With r2SCAN+rVV10, we obtain for Na6Ca3U2O12 (C2) a computed bandgap of 2.1 eV. With r2SCAN+rVV10, we obtain for Cu3RbS2 (No. 164) a magnetization M of 0.0 μB per atom. With r²SCAN, we obtain for Al2MgGeN4 (No. 31) a shallow-donor binding energy in the hydrogenic effective-mass approximation of 63.8 meV, an aB* of a hydrogen-like donor of 13.4 Å and a static permittivity εs in the screened Coulomb potential of a point charge of 8.4. With r2SCANh, we obtain for AuSi31 (No. 8) a crystal density of 2.76 g/cm3 and a formation energy with respect to competing phases of 69 meV/atom. Calculations on ZnTi2N (No. 194) with r2SCAN+rVV10 yield a computed bandgap of 0.0 eV. With r²SCAN, we obtain for Y3C4 (No. 128) a magnetization M of 0.0 μB per atom. With r²SCAN, we obtain for Au4Pd2La (No. 139) a computed bandgap of 0.0 eV. Calculations on chalcopyrite zinc tin arsenide with HSEsol yield a computed smallest valence-to-conduction band separation at the same k-point of 0.73 eV, a crystal density of 5.60 g/cm3 and a formation energy with respect to competing phases of -84 meV/atom. Experiment gives it a band gap of 0.7 eV and a density of 5.534 g/cm³ (chalcopyrite, X-ray). With r2SCAN+rVV10, we obtain for the (114) surface of RhLiGe4 (No. 140) an electron work function of 4.2 eV. With r2SCAN (on a learned potential's structures, which DFT didn't relax again where its forces were small, with any size correction from that potential's own relaxations), we obtain for Ca6VO8 (Fm-3m) an activation energy for oxygen migration by the vacancy mechanism along the most favourable path of 1.70 eV. Calculations on Tl3KSe2 (No. 12) with r2SCAN+rVV10 yield a bulk modulus K of 20 GPa. Calculations on the (11-20) surface of Ni2MgSb (No. 194) (no spin) with r²SCAN yield an electron work function of 4.5 eV.